Computed values

LAK ΔSCF on r²SCAN geometries predicts that an In atom (with a share of the trapped electrons; neighbours O at 2.08, 2.11, 2.14 and 2.15 Å; nearest metal In at 2.96 Å; 1.88 Å from the defect) at an O vacancy (charge 0; the missing O was bonded to 3 In; nearest metals In at 1.7 Å, In at 1.9 Å, In at 2.0 Å, Zn at 3.1 Å and Zn at 3.4 Å) in InGaZnO4 in a low-density amorphous state at 4.75 g/cm³ (remark: not checked against measurements; a learned potential made the glass) has a ΔBE(In 3d) relative to the In mean in the defect-free film of -0.50 eV.

DD-r²SCAN gives N in an interstitial position in α-quartz SiO2 (space group P3221, No. 154) (lowest-energy configuration for each charge state) (remark: not checked against measurements) a min eig(Pij), elastic dipole tensor, q = +1, EF − E_VBM = 0 (positive for expansion) of -0.3 eV, an elastic dipole tensor, middle principal component, q = +1, EF at VBM, positive if the defect expands the lattice of 2.3 eV and a maximum principal elastic dipole, charge +1, EF − E_VBM = 0 (positive for expansion) of 3.8 eV.